Simulation summary

| formula | symmetry | theory | remark | ΔEf [eV/atom] | lab value |
|---|---|---|---|---|---|
| SnAs | C2/m | r2SCAN+rVV10 | - | -0.08 | - |
| ordered HfS1.25Te0.75 | P3m1 | rVV10 | - | -1.31 | - |
| RhAlCl6 | C2 | rVV10 | - | -1.30 | - |
| GaPd2SrP | I4mm | HSE06 hybrid DFT | - | -0.92 | - |
| AgCu2Al | I-4m2 | DFT-LDA | - | -0.12 | - |
| AgAuS | P21/m | r2SCAN+rVV10 | - | -0.09 | - |
| WRu3Si4 | R3 | r2SCAN+SOC | - | -0.48 | - |
| BeLi2GeSe4 | I-4 | DFT (PBEsol) | - | -0.79 | - |
| HfSeH2 | R3m | DFT (PBEsol) | - | -0.85 | - |
| AgBa2 | P-3m1 | HSE06 hybrid DFT | - | -0.12 | - |
| W2TiTa3C3 | P3m1 | HSE06 hybrid DFT | - | -0.53 | - |
| Sn2AgCdSr | I-4m2 | PET-OMat-S (machine-learned potential) | - | -0.37 | - |
| PbO2 | C2/m | SCAN | doubtful: it includes the strain energy of another functional's geometry | -0.95 | PbO2 (tetragonal, P42/mnm): formation enthalpy -277.4 kJ/mol (298 K) |
| TiPt2S3Se3 | P3m1 | vdW-DF | - | -0.73 | - |
| SrCaNI | P-3m1 | DFT (PBEsol) | - | -1.30 | - |
| ilmenite-type SnMgO3 | - | vdW-DF2 | - | -2.34 | - |
| Ag4Ge2S4TeSe | Cm | HSE06 hybrid DFT | - | -0.28 | - |
| ZnK2MgH4F2 | I4/mmm | r2SCAN meta-GGA | - | -1.23 | - |
| Al9Y2Sr | R-3m | DFT (PBEsol) | - | -0.35 | - |
| InAuMg2 | Cmmm | DFT (PBEsol) | - | -0.31 | - |
| CdPt5P | P4/mmm | DFT (PBEsol) | - | -0.37 | - |
| ScPd2InGa2 | P-3m1 | r2SCAN meta-GGA | - | -0.65 | - |
| Sr4BrCl7 | P-43m | PBEsol+D3(BJ) | doubtful: it includes the strain energy of another functional's geometry | -2.66 | - |
| Mo2TiSi3 | Amm2 | r2SCAN+SOC | - | -0.37 | - |